Calculated properties

r2SCAN+rVV10//rev-vdW-DF2 predicts that dissociation of adsorbed SiH3CH3 into adsorbed CH3 and SiH3 on the Si-terminated (111) surface of C54 TiSi2 carrying 17.6 Ti atoms per nm² (A = 1.36 nm²) (remark: not checked against measurements; the program warned about an electronic state; an adsorbed state may be short-lived; it may split as it lands) has a reaction energy (each species adsorbed separately) of -0.43 eV.
rev-vdW-DF2 gives CNH(a) → CN(a) + H(a) on the Al-terminated (100) face of NiAl (remark: not checked against measurements) a reaction energy (each species adsorbed separately) of 0.07 eV.
rev-vdW-DF2//r2SCAN+rVV10 predicts that the reaction SnH4(g) → SnH3* + H* (dissociative adsorption) at the two atoms of the upper terrace's last dimer (bare Si and bare Si) on clean 2×1-reconstructed Si(001) surface containing rebonded SB steps (surface supercell of 4.73 nm²) (remark: not checked against measurements; the steps were kept buckled, though a level form with spins is lower in some methods) has a reaction energy (from the separated reactants to the product) of -2.24 eV.
RPBE//rev-vdW-DF2 predicts that HCHO(ad) → CH2(ad) + O(ad) on Cp/Ir(111) (Cp precoverage 1.9 × 10¹⁴ cm⁻²) (A = 1.61 nm²) (remark: not checked against measurements; an adsorbed state may be short-lived; the layer has a lower arrangement that the search missed) has a reaction energy (each species adsorbed separately) of -0.03 eV.
optB88-vdW//rev-vdW-DF2 gives SiN(CH3)2(ads) + H(ads) → HN(CH3)2(ads) + Si(ads) on Co/Si-terminated CoSi2(110) (remark: not checked against measurements) a reaction energy (each species adsorbed separately) of 0.17 eV.
r2SCAN+rVV10//rev-vdW-DF2 gives the reaction PH* → H* + P* on Al/Cu-terminated η2-CuAl(001) (axes b < c < a) (remark: not checked against measurements) a reaction energy (each species adsorbed separately) of -0.47 eV.
rev-vdW-DF2//r2SCAN+rVV10 predicts that the etch step (*Si)3CH + OH(g) → (*Si)3C• + H2O(g) (OH• taking H) on (000-1) face of 4H-SiC with a monolayer of H, one on each top C atom (cell area 0.98 nm²) (remark: not checked against measurements; on the hexagonally stacked one of this polytype's two terraces) has a reaction energy (from the separated reactants to the separated products) of -1.01 eV, a reaction energy (from the separated reactants to the adsorbed products, before desorption) of -1.33 eV and a desorption energy of the gaseous product of 0.32 eV.
rev-vdW-DF2 predicts that the reaction of adsorbed cyclo[C(CH2)CHCHCHCH] with adsorbed O to adsorbed cyclo[C(CH)CHCHCHCH] and OH on Rh(100) (remark: not checked against measurements) has a reaction energy (each species adsorbed separately) of 0.26 eV.
rev-vdW-DF2//r2SCAN+rVV10 predicts that the etch step (*Ge)(*GeCl)(*Si)SiCl → the surface without it + SiCl2(g) (SiCl2 leaving, with its neighbour's Cl; once the site has reacted with 1 Cl2) on adsorbate-free Si0.5Ge0.5(100)-p(2×2) (buckled dimers) (in-plane cell area of 1.22 nm²) (remark: r2SCAN+rVV10 missed its lab check on desorption; for the first to leave a perfect terrace; one random arrangement of the alloy) has a reaction energy (to the separated products) of 3.68 eV.
RPBE//r2SCAN+rVV10 gives the reaction O-AlEt2* + OH → O-AlEt(OH)* + Et (ligand's substitution by a radical; following O-H* + AlEt3 → O-AlEt2* + C2H6; the grafted Al is bonded to one O and one OH of the surface) on α-cristobalite SiO2(101) with single silanols (one OH per surface Si) at 4.9 per nm² (surface supercell of 1.63 nm²) (remark: not checked against measurements) a reaction energy (from the separated reactants to the separated products) of -2.63 eV, a reaction energy (from the separated reactants to the separated products, at the best site found) of -2.77 eV, a reaction energy (from the separated reactants to the adsorbed products, before desorption) of -2.48 eV and a desorption energy of the gaseous product of -0.15 eV.
r2SCAN+rVV10//rev-vdW-DF2 predicts that the reaction Ni(EtCp)* → Ni(cyclo[C(CHCH3)CHCHCHCH])* + H* on Al-terminated Ni2Al3(10-11) (remark: this method puts whole depositions too far uphill) has a reaction energy (each species adsorbed separately) of -0.16 eV.
optB88-vdW//rev-vdW-DF2 predicts that HCOOH* → COOH* + H* on Ru(0001) already carrying 5.9 × 10¹⁴ O adatoms/cm² (A = 1.02 nm²) (remark: not checked against measurements) has a reaction energy (each species adsorbed separately) of 0.06 eV.
rev-vdW-DF2 gives the reaction Pt(Cp)* → Pt(cyclo[CCHCHCHCH])* + H* on Pt(111) (remark: this method puts whole depositions too far uphill; an adsorbate's ring lies on the surface, and has nearly left its metal) a reaction energy (each species adsorbed separately) of 0.18 eV.
rev-vdW-DF2 predicts that the reaction cyclo[C(C)CHCHCHCH]* → CHCHC(C)CHCH* on Si-terminated HfSi(210) (axes b < c < a) (remark: not checked against measurements) has a reaction energy (each species adsorbed separately) of 0.50 eV.
r2SCAN+rVV10 predicts that the etch step (*N)2(*NH)TiF + HCl(g) → (*N)2TiClF···*NH2 (HCl adding across the Ti-N back bond (to *NH); Ti in place of the reacting Si atom) on β-Si3N4(0001) with 6.0 × 10¹⁴ NH2/cm² and 6.0 × 10¹⁴ NH/cm² (in-plane cell area of 1.50 nm²) (remark: not checked against measurements) has a reaction energy (from the separated reactants to the product) of -0.96 eV.
rev-vdW-DF2 gives CH3CCH* → CH2CCH* + H* on Hf/N-terminated HfN(100) (remark: not checked against measurements) a reaction energy (each species adsorbed separately) of -0.27 eV.
rev-vdW-DF2 gives SiI2CH3* → CH3* + SiI2* on the Mo/Si-terminated tetragonal MoSi2(110) surface (remark: not checked against measurements) a reaction energy (each species adsorbed separately) of 0.75 eV.
r2SCAN+rVV10//rev-vdW-DF2 predicts that the reaction Cu(CF3C(O)CC(CF3)O)(hfac)* → Cu(hfac)* + CF3C(O)CC(CF3)O* on Al/Cu-terminated θ-CuAl2(101) (hfac: hexafluoroacetylacetonate) (remark: this method puts whole depositions too far uphill; the surface itself rearranges) has a reaction energy (each species adsorbed separately) of -2.10 eV.
r2SCAN+rVV10//rev-vdW-DF2 predicts that the reaction Zr(cyclo[C(CH3)CHCCHCH])(MeCp)* → Zr(MeCp)* + cyclo[C(CH3)CHCCHCH]* on Al-terminated D023-ZrAl3(110) (remark: this method puts whole depositions too far uphill; an adsorbate's ring lies on the surface, and has nearly left its metal) has a reaction energy (each species adsorbed separately) of 0.30 eV.
HSE06-D3(BJ)//r2SCAN+rVV10 predicts that the reaction H* + H* → H2(g) (recombinative desorption) at two neighbouring top atoms (In-H and In-H) on InN(0001):H (three-quarters of the surface atoms H-terminated, A = 1.30 nm² per cell) (remark: not checked against measurements; its electronic state is in doubt) has a reaction energy (to the adsorbed products, before desorption) of 0.77 eV and a desorption energy of the gaseous product of 0.17 eV.
RPBE//rev-vdW-DF2 predicts that the reaction SiHI* → SiH* + I* on Si-terminated Mo5Si3(110) (remark: not checked against measurements) has a reaction energy (each species adsorbed separately) of -0.47 eV.